Li2TaNbO6 in R-3, (11-20) surface, 10.4 Å film | DFT (PBE) (remark: doubtful: the cells may differ in a second way, such as a distortion that only some of them made, so their differences needn't come from the stated change) | average nearest-neighbour interatomic distance 1.905 Å | shortest interatomic distance d_min 1.776 Å
CoSb2Te4 in R-3m, sheet, 2 layers | rev-vdW-DF2 | average nearest-neighbour interatomic distance 2.841 Å | thickness between the outermost atoms 23.95 Å | average spacing between adjacent layers 13.44 Å
Rh, (111) film, about 9 Å thick, with Pt for the outermost Rh | DFT (PBE) | average nearest-neighbour interatomic distance 2.674 Å | thickness between the outermost atoms 6.754 Å | separation between a replacement atom and the closest atom in the rest of the thin film 2.792 Å
YCuAsP in P4/nmm, (100) slab, 7.6 Å film | DFT (PBEsol) | average nearest-neighbour interatomic distance 2.464 Å | vertical distance between the film's topmost and bottommost nuclei 6.013 Å | shortest interatomic distance d_min 2.215 Å
Cd3SeTe2 in Imm2, (100) surface, 9.0 Å film | DFT (PBEsol) | average nearest-neighbour interatomic distance 2.653 Å | vertical distance between the film's topmost and bottommost nuclei 7.343 Å | shortest interatomic distance d_min 2.577 Å
FeMoSi2 in P21, (001) slab, 9.4 Å film | DFT (PBEsol) | average nearest-neighbour interatomic distance 2.354 Å | vertical distance between the film's topmost and bottommost nuclei 8.012 Å | shortest interatomic distance d_min 2.284 Å
PdAl, (001)-oriented slab, about 7 Å thick, with Pt for the outermost Al | DFT (PBE) | average nearest-neighbour interatomic distance 2.525 Å | thickness between the outermost atoms 5.774 Å | separation between a replacement atom and the closest atom in the rest of the thin film 2.509 Å
GaAl2Sb3, (11-20) film, about 9 Å thick ({110} on the underlying cubic axes), with Bi for the outermost Sb | DFT (PBEsol) | average nearest-neighbour interatomic distance 2.670 Å | thickness between the outermost atoms 7.395 Å | separation between a replacement atom and the closest atom in the rest of the thin film 2.704 Å